Computed values

r2SCAN run on germanium vacancy close to the interface between SiO2 and Si0.75Ge0.25(001) strained to the Si lattice constant, 6.3 Å into the Si0.75Ge0.25 from interface 1, at a site bonded to 1 Ge + 3 Si (remark: one site in one model; the same calculation in HSE06 missed its lab check) finished: (0/-1) charge transition level above the VBM of Si0.75Ge0.25 = 0.18 eV